DFT results

DFT-r2SCAN predicts that rhombohedral La$_2$Fe$_2$Co$_{12}$Zn$_3$ in R32 has a cell volume per atom of 13.8 Å³ per atom. r2SCAN+U gives triclinic Li$_3$Cr$_2$O$_5$ in P$\bar{1}$ a volumetric mass density of 3.99 g/cc and an E$_{hull}$ (compound itself excluded from the hull) of 17 meV/atom.